Crystal  Space group  Theory  Result
FeLa2OsSi4  Amm2  PBEsol+DMFT  largest long-lived d-shell local moment in the paramagnetic state 0.481 Bohr magnetons; largest instantaneous d-shell moment m_inst 1.753 Bohr magnetons; mass enhancement factor 1.280
AuIrY2  Fm-3m  PET-MAD-S 1.6 (machine-learned potential)  VRH shear modulus G 35.01 GPa; Young's modulus E in the Hill approximation 93.47 GPa; single-crystal elastic constant C11 145.4 GPa; single-crystal elastic constant C12 68.84 GPa; single-crystal elastic constant C44 33.00 GPa; Hill-averaged Poisson ratio 0.335